{"formula": "CeTe2I2", "sg": "C2/m", "xc": "r²SCAN+rVV10", "shear modulus G [GPa]": 7, "Young's modulus [GPa]": 16}
{"formula": "BaCa₂Y₆O₁₂", "sg": "P6̄, No. 174", "xc": "DFT (r2SCAN)", "bulk modulus K [GPa]": 127}